compound	space group	case	method	remark	result
one added water molecule (whole or as two hydroxyls) in amorphous InGaZnO4 (cooled at 3 K/ps)	-	at a site beside a void where it rests at charge 0 as two hydroxyls, with O bonded to Zn at 1.94 Å, Zn at 2.10 Å, In at 2.24 Å, and O bonded to Zn at 2.13 Å, In at 2.23 Å, In at 2.26 Å, Fermi level at the conduction band minimum, against water vapour	HSE	a learned potential made the glass; not checked against measurements, and a related check on crystals missed; without dispersion; one site in one model	formation energy (charge 0) -0.72 eV
gas-phase ligand exchange Ir(MeCp)(chd) + Al(CH3)3 → Ir(CH3)(chd) + Al(MeCp)(CH3)2	-	chd: 1,3-cyclohexadiene	transition-state theory with Eckart tunneling on r2SCAN-D4//ωB97X-D3(BJ)	not checked against measurements; in ωB97M-V at 300 °C it's limited by the products' separation, so only an upper bound	log10 of the rate constant in cm³ molecule⁻¹ s⁻¹ (100 °C, high-pressure limit) -31.3; log10 of the rate constant in cm³ molecule⁻¹ s⁻¹ (200 °C, high-pressure limit) -26.5; log10 of the rate constant in cm³ molecule⁻¹ s⁻¹ (300 °C, high-pressure limit) -23.5; log10 of the rate constant in cm³ molecule⁻¹ s⁻¹ (400 °C, high-pressure limit) -21.9
threefold-coordinated Si atom (Si_3≡Si•) near the interface of HfO$_2$/SiO$_2$ on Si(001)	-	0.4 Å into the Si from interface 1, the upper (001) face of Si against SiO2, total charge +1, reaction: Si-H + H in a bond of the channel → bare Si + H2	r2SCAN + harmonic transition-state theory	one path at one site in one model; only H's modes are counted; no tunnelling; the same calculation in HSE06 missed its lab check	kinetic isotope effect on the forward rate, hydrogen over deuterium (at 125 °C) 1.9; kinetic isotope effect on the forward rate, hydrogen over deuterium (at 400 °C) 1.6; kinetic isotope effect on the reverse rate, hydrogen over deuterium (at 125 °C) 2.4; kinetic isotope effect on the reverse rate, hydrogen over deuterium (at 400 °C) 2.2
tetragonal (P4mm) PbTiO$_3$(001) sandwiched between short-circuited Pt(001) electrodes	-	thickness 17 cation planes, terminated by PbO, in-plane biaxial strain -3%, face-centered cubic platinum strained to match the ferroelectric, abrupt junctions, single-domain state	r2SCAN+rVV10	not checked against measurements	out-of-plane zero-field polarization of the structure in the film's middle 113.4 μC/cm²; electric displacement field in the film's middle 112.2 μC/cm²; out-of-plane strain in the film's middle (relative to the bulk at the same in-plane lattice) -0.8 %; mean out-of-plane polar cation-anion offset in the bulk 0.60 Å
surface reaction Al(N(CH$_3$)$_2$)2F(ads) → Al(N(CH$_3$)$_2$)2(ads) + F(ads) on RuAl(100) with Al termination	-	-	r2SCAN+rVV10//rev-vdW-DF2	this method puts whole depositions too far uphill	reaction energy (each species adsorbed separately) 1.19 eV
o-HfO$_2$	Pca2$_1$	zirconium interstitial migration, path: the lowest for long-range travel along one line, charge +4	GGA-PBEsol	depends on the cell's size; not checked against measurements	migration barrier 2.64 eV
the gas-phase reaction Cu(dmap)2 + H2 → CuH(dmap) + Hdmap	-	dmap: 1-dimethylamino-2-propoxo	transition-state theory on ωB97M(2)//PBE0-D3(BJ)	not checked against measurements; the saddle lies below the separated products; oxidative addition wasn't searched	log10 of the rate per molecule in s⁻¹ under 100 Pa of the co-reactant (200 °C) -8.6; log10 of the rate per molecule in s⁻¹ under 100 Pa of the co-reactant (300 °C) -6.5; log10 of the rate per molecule in s⁻¹ under 100 Pa of the co-reactant (400 °C) -5.0
clean monoclinic ZrO$_2$($\bar{1}$11) surface	-	C atom (bonded to 2 O and C, and to O of the surface) of intact adsorbed acetic acid, adsorption density 0.75 nm⁻²	PBEsol ΔSCF on r2SCAN+rVV10 geometries	not checked against measurements; at best metastable, as a reacted form is lower	core-level C 1s binding-energy shift (relative to C bonded to 2 O and C in gaseous AcOH) -0.78 eV